Simulation summary

We ran r2SCAN on HSE06 geometries on Cu on Si's site in 3C-SiC (F-43m) (3C polytype, charge -1, spin 1, about C3v symmetry, nucleus: Si with 4 C at 1.82 to 1.90 Å, 3.03 Å from the atom with the most spin, mean of 3 alike) and found that its ∫(ρ↑ − ρ↓) dV over the atom's Voronoi cell is 0.008 electrons. We ran PBEsol on HSE06 geometries on a Sn dopant on a Hf site neighboring a Ca dopant on a Hf site (SnHf–CaHf) in monoclinic HfO₂ (charge -1, spin 1/2, about C1 symmetry, nucleus: Hf with 7 O at 1.98 to 2.32 Å, 2.09 Å from the atom with the most spin) (remark: this charge is never the stable one) and found that its ∫(ρ↑ − ρ↓) dV over the atom's Voronoi cell is -0.010 electrons.